| Compound | Symmetry | System | Theory | Remark | Result |
|---|---|---|---|---|---|
| BSeW4 | I-4m2 | - | DFT (PBEsol) | doubtful: it includes the strain energy of another functional's geometry | E_form 0.8 eV per atom |
| InGaAl2O6 | R3 | -3.6% biaxial strain in the (10-10) plane | DFT-LDA | - | energy difference ΔE with respect to the unstrained lattice 32.10 meV per atom; ⟨σ∥⟩ (tension positive) -15.39 GPa |